bare Cu(110), band of the Mo-Cl stretch of Cl bonded to Cu and Mo (one mode per cell) at the reacting site after the step MoO2Cl2 → MoO2Cl* + Cl*, 1.1 nm² cell
functional: GGA-PBEsol
remark: such values missed their lab check in r2SCAN+rVV10; the product may have lower forms
ν̃_harm: 337 cm-1

amorphous GaZnO_x (Ga/Zn = 1/5), O atom (bonded to 1 Ga and 2 Zn; 3.06 Å from the defect) at an O vacancy holding two H (charge 0; as two H on metals; the missing O was bonded to 4 Zn; nearest metals Zn at 1.6 Å, Zn at 2.1 Å, Zn at 2.1 Å, Zn at 2.7 Å and Zn at 3.5 Å)
functional: r²SCAN
remark: not checked against measurements; a learned potential made the glass; includes a lasting rearrangement of the glass; with the core hole its sign may differ
initial-state chemical shift of the O 1s binding energy from its mean in the defect-free film: -0.24 eV
O 1s BE shift (initial state only, same atom, defective minus pristine): 0.03 eV

cyclo[CH(SiI3)CHCHCHCH]/tetragonal MoSi2(110), Mo/Si termination
functional: RPBE//rev-vdW-DF2
remark: the same calculation in rev-vdW-DF2 missed its lab check; some starts fell apart, so it may be short-lived
adsorption energy E_ads (negative = bound): -1.17 eV
formation energy w.r.t. HI(g) + SiH4(g) + CH4(g) + H2(g): 3.70 eV

a shorted capacitor of polar (Pca21) Hf0.5Zr0.5O2 (001) between W(110) electrodes, 8 cation planes thick, ordered alloy, bcc W strained to fit the film, abrupt single-domain model, polarization counted from cubic fluorite, with Hf in place of all the outermost cations at its top interface, polarized toward the top interface
functional: PBEsol on r²SCAN+rVV10 geometries
remark: the same calculation in HSE06 missed its lab check
electron barrier height for polarization directed away from the interface: 1.28 eV
electron SBH at the interface on the head side of the polarization vector: 1.69 eV
hole barrier height for polarization directed away from the interface: 2.77 eV
Schottky barrier for holes ΦBp (P toward the contact): 2.36 eV

HfO2 (Pca21, #29), complex formed by an Al atom occupying a Hf lattice site and an interstitial H atom, charge +1, spin 1/2, about C1 symmetry, nucleus: H with 1 O at 0.98 Å and 1 Hf at 2.45 Å, part of the defect, 3.33 Å from the atom with the most spin
functional: PBEsol on HSE06 geometries
remark: a lower, rearranged state exists; the electron may be partly the host's own
¹H Fermi contact coupling: 0.17 MHz
axial component b of the ¹H hyperfine tensor (with A∥ = a + 2b): 1.92 MHz
integrated spin magnetization in the atom's Voronoi volume: 0.002 electrons

freestanding anatase (I41/amd) TiO2 (110) slab with 12 cation layers, H2O coverage of 3 per 25 Å² on each side
functional: HSE06 on r²SCAN+rVV10 geometries
remark: this method missed its lab check; some molecules are loosely bound and turn easily; sensitive to the arrangement of H; the k-mesh can miss a band edge
depth of the bulk valence band maximum below the higher of the two surface vacuum levels: 6.96 eV
IP (bulk VBM, lower-vacuum-level side): 6.89 eV

O/Ru(0001) at θ = 1/4 ML, hcp hollow sites, (2×2), band of the antisymmetric deformation of CH3 bonded to Pt (mixed with the bend of CH bonded to two C and Pt; 6 modes per cell) at the reacting site after the step Pt(MeCp)Me3 → C9H15Pt* + H* (Pt(MeCp)Me3 dissociates at a C-H bond of the ring's methyl), 1.0 nm² per periodic cell
functional: rev-vdW-DF2
remark: not checked against measurements; the product may have lower forms
surface-normal component of the infrared intensity per cell: 6.1 km/mol

amorphous InGaO_x (In/Ga = 1/1), O atom (bonded to 3 Ga at 1.87 to 1.93 Å), melt-quench model no. 5, without defects
functional: LAK on r²SCAN geometries
remark: such values missed their lab check; a learned potential made the glass
nuclear quadrupole coupling constant C_Q of ¹⁷O: 5.98 MHz

orthorhombic (Pca2_1) Hf0.5Zr0.5O2(001) ferroelectric capacitor with O-terminated IrO2(100) electrodes at zero bias, 8 cation planes thick, ordered alloy, rutile IrO2 strained to fit the film, abrupt single-domain model, polarization counted from cubic fluorite, with 1/2 O removed for each outermost cation at its top interface
functional: PBEsol with a finer k-mesh on r²SCAN+rVV10 geometries
remark: not checked against measurements; an electrode reconstructed
excess energy of the P↑ state over the P↓ state: 0.15 J/m^2

non-crystalline Ga2O3, O atom (bonded to 3 Ga; 2.94 Å from the defect) at an O vacancy holding two H (charge +2; as one H on metal and a hydroxyl; the missing O was bonded to 3 Ga; nearest metals Ga at 1.8 Å, Ga at 1.9 Å, Ga at 2.3 Å, Ga at 3.0 Å and Ga at 3.7 Å)
functional: r²SCAN
remark: not checked against measurements; a learned potential made the glass; without the cell's charged background, about 0.2 eV higher per unit of positive charge; with the core hole its sign may differ
initial-state chemical shift of the O 1s binding energy from its mean in the defect-free film: 0.66 eV
O 1s BE shift (initial state only, same atom, defective minus pristine): 0.44 eV

TiN (Fm-3m), cleavage through a sheet of Ni on Ti sites in the (100) plane, 2.79 Ni per nm² or 1 per 4 primitive cells of the plane, neutral cell, cut between atomic planes 2.12 Å apart, with Ti and N outermost on both sides, with Ni in the crystal before cleaving
functional: r²SCAN
Bader charge on Ni: 0.59 e
nearest Ni–N separation: 1.909 angstrom
elongation along the sheet normal: 0.03 angstrom

h-BN (P63/mmc), B on N's site, net spin 1 μB at charge +1 and 0 μB at charge 0
functional: DD-r²SCAN + one-dimensional multiphonon theory with HSE06 coupling
remark: one vibration describes it poorly; from an extrapolated curve; depends on where the coupling is taken; such values missed their lab check badly, and real capture can be far faster
hole capture cross-section σp at room temperature via direct multiphonon emission, defect charge q = 0 before capture: 1.3e-15 cm²

bare Co(0001) surface, Si atom (bonded to 2 H and 2 I) of intact adsorbed SiH2I2, 1.19 nm⁻² coverage
functional: RPBE ΔSCF on r²SCAN+rVV10 geometries
remark: its lab check passed, but had no case like this; at best metastable, as a reacted form is lower
Si 2p3/2 core-level binding energy (CLBE, Fermi-level reference, aligned to one measured peak): 100.61 eV

amorphous Al2O3 on an amorphous InGaZnO4 substrate, In atom (bonded to 5 O at 2.07 to 2.19 Å; 2.7 Å from the defect's centre; 6.1 Å into the amorphous InGaZnO4 from the interface) at an O vacancy with added 2 H (charge +4; 6.3 Å into the amorphous InGaZnO4 from the interface) in a stack
functional: PBEsol ΔSCF on HSE06 geometries
remark: atoms' shifts narrowly missed their lab check; one small model of the interface; includes a wider rearrangement of the stack; an unsure alignment; the passivant doesn't stay bonded at the defect
EB(In 3d, with defect) − EB(In 3d, same atom without defect): 0.60 eV
initial-state contribution to the In 3d core-level shift relative to the same atom without the defect: 0.61 eV
core-hole screening contribution to the In 3d shift with respect to the same atom in the absence of the defect: -0.01 eV

yttrium and phosphorus co-doped tetragonal-phase Hf0.5Zr0.5O2 (P42/nmc), at 3.12% and 3.12% of cation sites, respectively, relaxed lattice parameters and positions (zero stress), one Hf15Zr15YPO64 SQS, no configurational averaging
functional: GGA-PBEsol
remark: the same calculation in r2SCAN+rVV10 missed its lab check; linear only in small fields; functionals disagree widely
⟨ε^S⟩, static relative permittivity: 51.1
smallest principal static relative permittivity, strain-clamped: 24.7
middle eigenvalue of the static dielectric tensor at fixed strain: 57.2
ε_max^S (static, largest principal value): 71.3

α-Al2O3 (R-3c, #167), interstitial C atom, net charge +4 e
functional: r²SCAN + T-matrix
remark: not checked against measurements; the defect's scattering is probably a little low; a charged defect's resonance can depend on the cell's size
lowest frequency of resonant phonon scattering, identified from phase shifts, sharp or broad: 7.4 THz

single adatom of Zn on a one-layer-thick MoSe2 sheet
functional: r²SCAN+rVV10
nearest Se neighbor distance in the transition-state geometry of the most favorable hop: 3.35 angstrom
elevation above the unadsorbed surface's outermost atom at the activated state of the easiest hop: 2.87 angstrom
Bader partial charge at the lowest-barrier hop's transition state: 0.06 e
Hirshfeld spin moment (absolute value) of the diffusing adatom at the top of the lowest hopping barrier: 0.00 μB

outdiffusion of hydrogen at the Al3Ta(110) surface with Al termination, from the most stable absorbed state of H at depth 2.15–5 Å to that at depth ≤ 2.15 Å, at 1.4 atoms/nm², tunneling ignored
functional: BEEF-vdW + harmonic transition-state theory on rescaled rev-vdW-DF2 geometries and vibrations
remark: not checked against measurements
log₁₀[k(200 °C)/s⁻¹]: 9.2
log₁₀[k(300 °C)/s⁻¹]: 9.9
log₁₀[k(400 °C)/s⁻¹]: 10.3

extra O atom at an interstitial site near the amorphous HfO2/amorphous InGa3Zn2O8 interface, 0.3 Å into amorphous InGa3Zn2O8 from interface 1, bonded to 1 O + 2 Zn at charge +1 and to 2 Hf + 2 Zn at charge -2
functional: HSE
remark: one site in one model
integrated spin density in charge state -1: 1 μB
shortest bond length of the O atom, to Zn, charge state -1: 1.997 angstrom
IAO partial charge on O (charge state -1): -0.73 e
Hirshfeld spin moment of the O atom carrying the most spin, charge state -1: 0.69 μB

hydroxylated α-cristobalite SiO2(101) (single silanols, 4.9 OH/nm²), reaction O-SiMe(NMe2)2* + NH3 → O-SiMe(NH2)(NMe2)* + HNMe2 (co-reactant's ligand exchange; following O-H* + SiMe(NMe2)3 → O-SiMe(NMe2)2* + HNMe2; the grafted Si is bonded to one O of the surface), A_cell = 1.63 nm²
functional: HSE06-D3(BJ)//r²SCAN+rVV10 with a CCSD(T) cluster correction
remark: not checked against measurements
ΔE_ads of the pre-reaction complex (negative when bound): -0.66 eV
ΔE from infinitely separated reactants to infinitely separated products: 0.06 eV
reaction energy from isolated reactants to adsorbed products (before desorption): -0.33 eV
gaseous product desorption energy: 0.39 eV

amorphous SiO2 on an amorphous InGaZnO4 substrate, O atom (bonded to 2 Ga at 1.81 to 1.85 Å and 2 Zn at 2.18 to 2.27 Å; 3.3 Å from the defect's centre; 3.5 Å into the amorphous InGaZnO4 from the interface) at an O vacancy with added Cl (charge +1; 2.5 Å into the amorphous InGaZnO4 from the interface) in a stack
functional: PBEsol ΔSCF on HSE06 geometries
remark: atoms' shifts narrowly missed their lab check; one small model of the interface; includes a wider rearrangement of the stack
EB(O 1s, with defect) − EB(O 1s, same atom without defect): 0.44 eV
initial-state contribution to the O 1s core-level shift relative to the same atom without the defect: 0.41 eV
core-hole screening contribution to the O 1s shift with respect to the same atom in the absence of the defect: 0.03 eV

amorphous InZnO_x (In/Zn = 1/3), Zn atom (bonded to 4 O at 1.93 to 2.08 Å), melt-quench model no. 5, without defects
functional: r²SCAN with semicore states
remark: such values missed their lab check; a learned potential made the glass
⁶⁷Zn quadrupole coupling C_Q (eQV_zz/h): 34.3 MHz

OH/H-terminated Si(100)-(2×1) (one of each per dimer, all OH on the same side of the dimer row), O atom (in a molecule with no bond to the surface; bonded to C; accepting 2 H bonds from O) of intact adsorbed acetone, 0.85 nm⁻² coverage
functional: PBEsol ΔSCF on r²SCAN+rVV10 geometries
remark: not checked against measurements; the surface is metastable, as it has a lower form; at best metastable, as a reacted form is lower; less sure, as electrons probably drifted into a level that the hole pulls down; a charge-transfer final state, so the main line may lie higher
core-level O 1s binding-energy shift (relative to O bonded to C in gaseous acetone): -0.71 eV

N2H4* → 2 NH2* on Cp-precovered Ir(111) (1.9 Cp/nm²), slab cell with a surface area of 1.61 nm²
functional: rev-vdW-DF2
remark: this method missed its lab check on clean surfaces' barriers; the layer has a lower arrangement that the search missed; any barrier to entering the layer is left out
transition-state energy relative to the gas-phase reactant: -1.02 eV